## a-Sb37Ga17Te40Se6
r2SCAN with HSE06's shift results
remark: a learned potential made the glass; this method failed a lab check: Tauc gap, between like materials
calculated band gap energy by the Tauc method: 0.593 eV

## amorphous 28.7Al2O3-26.4Sc2O3-45HfO2 (mol%)
r2SCAN+rVV10 results
remark: a learned potential made the glass
mass per unit volume: 5.543 g/cm^3
elastic modulus (E): 143 GPa
average cation coordination number: 5.57
avg. bond length: 2.016 Å
energy of formation ΔEf: -3.57 eV atom⁻¹

## amorphous Nb36Al34Hf30 oxide
r2SCAN with HSE06's shift results
remark: a learned potential made the glass
calculated band gap energy by the Tauc method: 4.43 eV
n at 633 nm: 2.014

## amorphous Si64Al26B10 oxynitride with 35% N
r2SCAN+rVV10 results
remark: a learned potential made the glass
mass per unit volume: 2.725 g/cm^3
elastic modulus (E): 134 GPa
average cation coordination number: 4.00
avg. bond length: 1.701 Å
energy of formation ΔEf: -2.22 eV atom⁻¹

## a-Sn14As5Se72Te9
r2SCAN+rVV10 results
remark: a learned potential made the glass
mass per unit volume: 4.659 g/cm^3
elastic modulus (E): 14.8 GPa
mean coordination: 2.37
avg. bond length: 2.509 Å
energy of formation ΔEf: -0.0766 eV atom⁻¹

## amorphous Ta78Hf17Si5 oxide
r2SCAN with HSE06's shift results
remark: a learned potential made the glass
calculated band gap energy by the Tauc method: 4.65 eV
n at 633 nm: 2.119

## amorphous Al72Zr28 oxide
r2SCAN results
remark: a learned potential made the glass
static relative permittivity: 12.4

## amorphous W40Te60 oxide
r2SCAN with HSE06's shift results
remark: a learned potential made the glass
calculated band gap energy by the Tauc method: 3.53 eV
n at 633 nm: 2.155

## amorphous 23.5Al2O3-40.7HfO2-35.8MgO (mol%)
r2SCAN with HSE06's shift results
remark: a learned potential made the glass
calculated band gap energy by the Tauc method: 5.68 eV
n at 633 nm: 1.846

## a-Ge49Te51
r2SCAN+rVV10 results
remark: a learned potential made the glass
mass per unit volume: 5.556 g/cm^3
elastic modulus (E): 31.5 GPa
mean coordination: 3.00
energy of formation ΔEf: 0.0627 eV atom⁻¹

## amorphous 31.6B2O3-48.7SiO2-19.7GeO2 (mol%)
r2SCAN results
remark: a learned potential made the glass
static relative permittivity: 3.85

## a-Sb22Ge10Sn10Se58
r2SCAN results
remark: a learned potential made the glass
static relative permittivity: 28.3

## amorphous Sb32Ge9S31Se28
r2SCAN+rVV10 results
remark: a learned potential made the glass
mass per unit volume: 4.405 g/cm^3
elastic modulus (E): 18.3 GPa
mean coordination: 2.54
avg. bond length: 2.505 Å
energy of formation ΔEf: -0.205 eV atom⁻¹

## a-Ge50Ga18Se32
r2SCAN results
remark: a learned potential made the glass
static relative permittivity: 18.0

## amorphous C71Si29 at 1.996 g/cm³
r2SCAN+rVV10 results
remark: a learned potential made the glass
elastic modulus (E): 144 GPa
avg. bond length: 1.749 Å
energy of formation ΔEf: 0.540 eV atom⁻¹
pressure (−Tr(σ)/3): -2.6 GPa

## amorphous Fe63P20Ta17
r2SCAN results
remark: a learned potential made the glass
mass per unit volume: 9.363 g/cm^3
mean coordination: 12.1
avg. bond length: 2.625 Å
energy of formation ΔEf: -0.164 eV atom⁻¹